Calculated properties

Within DFT (LDA), an I substitutional on Se (I_Se) (3-fold site) in orthorhombic GeSe4Sr2 (space group Ama2) (1 out of 16) (remark: doubtful: the moment doesn't fit the electron count, so bands are partly filled on this k-mesh) is found to have a net spin moment of the cell of 0.832 μB and a largest spin moment on one atom of 0.173 μB.